When Ag2GaS3 (space group Imm2) is calculated with r2SCAN, the N(E_F) is 0.48 per eV per atom. We ran r²SCAN+U on Rb₂UBr₆ (space group P2₁/c) and found that its minimum U–Br interatomic distance is 2.78 angstrom and its minimum Rb–Br interatomic distance is 3.48 angstrom. We ran r2SCAN on Y₂FeAu (space group P4/mmm) and found that its Im ε_inter at ħω = 3 eV is 9.7 and its Im ε_inter at ħω = 5 eV is 7.9. We ran r²SCAN+rVV10 shifted to the HSE06 gap on CsPt₂Se₃ (space group R3̄m) and found that its theoretical absorption edge offset above E_g is 0.08 eV, its absorption threshold for vertical transitions at α = 10 μm⁻¹ is 2.06 eV, its α at 589 nm (direct transitions only) is 13 per μm and its theoretical maximum power conversion efficiency of a 0.5 μm thick solar cell from direct absorption is 25.3 %. We ran r2SCAN on AgPbCdO4 (space group Imma) and found that its ΔE_f is -0.8 eV/atom. We ran r2SCAN on AcAg2BSe4 (space group I222) and found that its energy separation between the two highest valence bands is 1.78 eV. We ran r2SCAN on Ta₂Nb₂In (space group C2/m) and found that its minimum Ta–Nb interatomic distance is 2.72 angstrom and its d_NN(In–In) is 2.89 angstrom. We ran r2SCAN on Ti3Fe8Al (space group R3m) and found that its N(E_F) is 0.59 per eV per atom.